Computed values

- Sc2Co5InSi2 [P4/mbm]: r²SCAN net magnetic moment 0.00 μB/atom